Calculated properties

When AsAuCa₂ (Fm3̄m) is calculated with r2SCAN, the volume per atom is 23.6 Å^3/atom. When L12 Pd₃Sn (under biaxial strain of +3.6% in the (001) plane) is calculated with vdW-DF2, the energy relative to the unstrained structure is 16.04 meV atom⁻¹ and the mean in-plane stress σ∥ (positive = tensile) is 3.716 GPa. When GeSi₃ (R3̄) (under biaxial strain of -0.5% in the (0001) plane) is calculated with r2SCAN, the calculated electronic band gap is 0.00 eV. We ran HSE06 on Ni3Co4Ge2 (P-3m1) and found that its mean density of states in a window of roughly ±0.2 eV centred on EF is 0.186 states/eV per atom, its near-EF spin polarization is 10.67 % and its maximum spin magnetic moment on a single atom is 1.968 μB.